Calculated properties

Crystal, Space group, Case, Functional, Result
Sr2P2O7, C2/m, "(110) surface plane, 11.4 Å film", HSE12s, ionization potential 6.84 eV
Cd2MgSSe2, Cmc2_1, -, MACE-MPA-0 (machine-learned potential), bulk modulus B0 44 GPa
PdK2Te2, C2/m, -, DFT-HSE06, calculated widest DOS gap near the Fermi level EF 0.921 eV; calculated HOMO-LUMO energy gap ΔEHL 0.921 eV
B5As3Sb2, C2, "(100) surface plane, 15.7 Å film", r2SCAN+D3(BJ), ionization potential 5.46 eV
Sn2Si5C, Pm, "neutral silicon-on-carbon antisite defect, 32-atom cell", MVS, density of states within about 0.4 eV of the Fermi energy 0.154 states/eV per atom
ordered Sn0.2Ge0.8S0.2Se0.8, R3m, "(11-20) surface plane, 5.9 Å film", DFT-PBEsol, calculated electronic band gap 0.49 eV
In4Sn4Bi3Sb, P-43m, -, PET-OMat-S (machine-learned potential), average volume per atom 34.6 Å³ per atom
Rh5FeMg4, P4/mmm, "(101) surface plane, 9.0 Å film", DFT-HSE06, density of states within about 0.2 eV of the Fermi energy 0.289 states/eV per atom; spin polarisation of the electronic states near the Fermi level -11.69 %; maximum local spin moment 3.704 Bohr magnetons